compound & space group & case & method & result \\
\hline
La3GaO6 & Cmc2_1 & - & DFT (r2SCAN) & formation energy -3.3 eV per atom \\
MgCdGe2P4 & I-4 & (211) surface plane & DFT (r2SCAN) & E_surf 0.9 J/m^2 \\
Fe2Co3 & I4/mmm & (110) surface plane & DFT (r2SCAN) & E_surf 2.7 J/m^2 \\
SrPb3Hf3TeO13 & R3m & NM calculation & DFT (r2SCAN) & calculated E_g^dir 2.42 eV \\